Compound  Symmetry  Functional  Remark  Magnetic moment [μ_B/atom]
Mo$_3$NZn$_3$  Fd$\bar{3}$m  PBEsol  -  0.00
α-CsO$_4$Re  I4$_1$/amd  r²SCAN  -  0.00
P$_4$V  C2/c  HSEsol  -  0.00
Ca23Hf4GeO32  Cm  r²SCAN0  -  0.00
Al$_{35}$As$_{36}$Ni  P$\bar{3}$m1  r²SCAN  -  0.00
CaHg$_8$Mg$_7$O$_{16}$  C2/m  B3LYP  -  0.00
Li4Ni2Fe5O12  P21  r²SCANh  the magnetic order is undecided  0.35
FeRh5Ga4  R-3m  r²SCAN  -  0.00
BiGeRbS$_4$  P2$_1$/c  r²SCAN  -  0.00
LiNbO3-type MgO$_3$Ti  R3c  r²SCAN+U  -  0.00
IInS$_4$Sb$_2$  C2/m  HSE06+D3  -  0.00
Ag8SnGe3Se4S8  Cm  r²SCANh  -  0.00
Ca2Ni7  R-3m  r²SCAN  the magnetic order is undecided  0.33
Ge$_3$La$_8$SbTe$_4$  R$\bar{3}$m  r²SCAN+rVV10  -  0.00
BeNb$_2$Si  P2$_1$/m  r²SCAN  -  0.00
CdCu$_2$S$_2$Se$_2$Sn  C2  HSE06  -  0.00
Cu$_2$Ni  P$\bar{3}$m1  PBEsol  -  0.00
Cd$_{12}$Mg$_3$SrTe$_{16}$  I$\bar{4}$3m  HSEsol  -  0.00
AlGa$_2$N$_3$  Cmc2$_1$  r²SCAN+rVV10  -  0.00
Cu16CdFe7Sn8Se32  I-42m  r²SCAN  -  0.00
ordered Hg$_{0.125}$Zn$_{1.875}$SiO$_5$  P1  r²SCAN  -  0.00
MgZn7O8  Cm  HSE06  -  0.00
Gd$_7$LuMo$_{12}$O$_{48}$  Cm  r²SCAN  the magnetic order is undecided  0.10
HfBi  Cmcm  r²SCAN  -  0.00